* SrWON2 (P1, triclinic), W monovacancy, site 1a at 0.64 0.62 0.11, in equilibrium with the phases into which the crystal would decompose: r2SCAN with HSE06 band edges (remark: further charges may be stable) defect formation energy with EF halfway between the VBM and CBM 4.00 eV
* (001) TiPt5Ga surface (P4/mmm, tetragonal), a half-occupied layer of Ga termination above 2 Pt: DFT-r2SCAN Δz of surface Ga (positive away from the slab center) -0.15 Å
* Rb2Li2SiO4 (P-1, triclinic), O monovacancy, site 2i at 0.23 0.21 0.9: DFT-HSE06 (remark: further charges may be stable) (2+/1+) defect level above the top of the valence band 2.53 eV, (2+/1+) defect level below the bottom of the conduction band 3.20 eV, (1+/0) defect level above the top of the valence band 2.95 eV, (1+/0) defect level below the bottom of the conduction band 2.78 eV
* monoclinic hafnium dioxide, Al–Si defect pair (Al_Hf–Si_Hf): DFT-HSE06 (remark: some electrons of Al_Hf–Si_Hf(-3) may be the host's own) metastable (2-/3-) defect level above the top of the valence band 5.07 eV, metastable (2-/3-) defect level below the bottom of the conduction band 0.62 eV
* CrVO4-type indium(III) phosphate (Cmcm, orthorhombic), Zn on the In site: r2SCAN with HSE06 band edges (remark: further charges may be stable) ZPL position for electron capture by a center of charge 0 2.97 eV, Franck–Condon relaxation energy on electron trapping by the 0 charge state 1.43 eV, mean phonon energy Eph for capture of an electron by the 0 charge state 87 meV, lower bound on the electron–phonon coupling strength (Huang–Rhys S) for electron capture at defect charge 0 16.5, classical NMP barrier (e⁻ capture, initial charge state 0) 0.41 eV, PL peak position for radiative electron capture by the 0 charge state 1.54 eV
* Y3GaC (Pm-3m, cubic): DFT-r2SCAN volume 23 Å^3/atom
* LiAlGe (F-43m), Mg on Li's site, in the growth that favours it most: r2SCAN with HSE06 band edges defect formation energy with EF halfway between the VBM and CBM 0.43 eV
* (05-54) Ba3GdInS6 surface (R-3c, rhombohedral), S termination above S and S: r2SCAN+rVV10 Δz of surface S (positive away from the slab center) 0.00 Å
* (11-1) CaCoN3 surface (C2/m, monoclinic), N termination above N and CaCoN, from the bulk band edges: DFT-HSE06 E_vac − E_VBM 3.9 eV
* SrBe3O4 (P-62c, hexagonal), Li on the Sr site: r2SCAN with HSE06 band edges (remark: further charges may be stable) emission linewidth at 300 K for electron capture by the 0 charge state 0.79 eV
* (110) Zr4RhIr surface (I422, tetragonal), a half-occupied layer of Zr termination above Zr: DFT-r2SCAN surface energy per unit area 1.9 J m-2
* Sb2Se3 (antimony(III) selenide) (C2/m, monoclinic), Al on the Sb site, site 4i at 0.3 0 0.86, in the growth that favours it most: r2SCAN+rVV10 with HSE06 band edges (remark: further charges may be stable) defect formation energy with EF halfway between the VBM and CBM -0.01 eV
* columbite-type magnesium niobate, Pm on the Mg site: r2SCAN with HSE06 band edges (remark: further charges may be stable) number of unpaired electrons outside 4f shells in charge state +1 0.00, number of unpaired electrons outside 4f shells in charge state 0 1
* (001) Ba2La2Co4O11 surface (Pmmm, orthorhombic), 2 O termination above Ba, from the bulk band edges: DFT-r2SCAN E_vac − E_VBM 2.8 eV
* As2Se3 (C2/m), As on Se's site, site 4i at 0.27 0 0.33: DFT-HSE06 (remark: further charges may be stable) (1+/1-) defect level above the top of the valence band 0.37 eV, (1+/1-) defect level below the bottom of the conduction band 0.63 eV
* (100) Rb2SnTe5 surface (I4/mcm, tetragonal), 2 Te termination above Rb2SnTe, from the bulk band edges: DFT-HSE06 conduction band minimum below the vacuum level 4.0 eV